crystal; space group; case; functional; remark; result
Cr8BC3; P422; -; r2SCAN-L; -; "DOS within ~0.4 eV of EF 0.885 states/eV per atom; E_mix (ref. Cr2B and Cr2C, both I4/mcm) 5.386 meV per atom"
TiHf3Pb4O12; Pm; -; SevenNet-l3i5 (machine-learned potential); -; formation energy -2.5 eV/atom
Al3RhRu2; P4/mmm; (110) slab, 6.3 Å thick film; PBEsol; -; DOS within ~0.2 eV of EF 0.872 states/eV per atom
GaPtBa2; R3m; neutral vacant Ga site, periodic cell with 28 atoms; rev-vdW-DF2; -; DOS within ~0.4 eV of EF 0.847 states/eV per atom
diindium pentatelluride (In2Te5); C2/m; 2D slab, 4 ML; r2SCAN+D3(BJ)-ATM; -; ionization potential (IP) 5.1 eV
SiSbSe3; R-3; -; r2SCAN+D3(BJ)-ATM+SOC; -; volume 27 Å^3/atom
Y2Ir2O7; Fd-3m; S substituting for O (next to 2 Ir), 1 in 28; PBEsol; -; DOS within ~0.4 eV of EF 0.438 states/eV per atom
PtSn2S5Se; -; neutral vacant S site (site 3 of 5) in a sheet, periodic cell with 27 atoms; HSE06; doubtful; EA 4.4 eV